Calculated properties

Calculations on PbTe3Tl4 (I4/mcm) (temperature: 600, bands: hse06) with Boltzmann transport at a constant relaxation time (r2SCAN's bands fitted to HSE06's, with spin-orbit coupling) yield an undoped Seebeck coefficient at 600 K of -35 μV/K.

With Boltzmann transport at a constant relaxation time (r2SCAN's bands fitted to HSE06's, with spin-orbit coupling), we obtain for MgPb4Se5 (C2/m) (temperature: 600, bands: hse06) an undoped Seebeck coefficient at 600 K of 51 μV/K.

With Boltzmann transport at a constant relaxation time (r2SCAN's bands fitted to HSE06's, with spin-orbit coupling), we obtain for As2Pd5Se8 (C2/c) (temperature: 600, bands: hse06) an undoped Seebeck coefficient at 600 K of -336 μV/K.

Calculations on RhScSe3 (R3c) (temperature: 600, bands: hse06) with Boltzmann transport at a constant relaxation time (r2SCAN's bands fitted to HSE06's, with spin-orbit coupling) yield an undoped Seebeck coefficient at 600 K of -67 μV/K.

With Boltzmann transport at a constant relaxation time (r2SCAN's bands fitted to HSE06's, with spin-orbit coupling), we obtain for ZrTeS (P21/m) (temperature: 600, bands: hse06) an undoped Seebeck coefficient at 600 K of 71 μV/K.

With Boltzmann transport at a constant relaxation time (r2SCAN's bands fitted to HSE06's, with spin-orbit coupling), we obtain for tungsten disilicide (WSi2) (Fddd) an undoped Seebeck coefficient at 600 K of -26 μV/K, a conductivity effective mass at an electron concentration of 10²⁰ cm⁻³ and 600 K of 0.31 m₀, a Seebeck coefficient at 600 K and an electron concentration of 10²⁰ cm⁻³ in the constant relaxation time approximation of -36 μV/K, a p-type conductivity mass at 600 K and a doping level of 10²⁰ cm⁻³ of 0.31 m₀, a p-type Seebeck coefficient S (CRTA, p = 10²⁰ cm⁻³, T = 600 K) of 0.0 μV/K and an n-type Fermi surface complexity factor N_v*K* at 10²⁰ cm⁻³ and 600 K of 2.8.

With Boltzmann transport at a constant relaxation time (r2SCAN's bands fitted to HSE06's, with spin-orbit coupling), we obtain for Br6CdCs2Hg (Fm-3m) (temperature: 600, bands: hse06) an undoped Seebeck coefficient at 600 K of -267 μV/K.

Calculations on CaPbSnTe3 (I4mm) (temperature: 600, bands: hse06) with Boltzmann transport at a constant relaxation time (r2SCAN's bands fitted to HSE06's, with spin-orbit coupling) yield an undoped Seebeck coefficient at 600 K of -29 μV/K.

With Boltzmann transport at a constant relaxation time (r2SCAN's bands fitted to HSE06's, with spin-orbit coupling), we obtain for SnTe3Tl4 (I4/mcm) (temperature: 600, bands: hse06) an undoped Seebeck coefficient at 600 K of -79 μV/K.

Calculations on CdSb2 (I4_122) (temperature: 600, bands: hse06) with Boltzmann transport at a constant relaxation time (r2SCAN's bands fitted to HSE06's, with spin-orbit coupling) yield an undoped Seebeck coefficient at 600 K of -130 μV/K.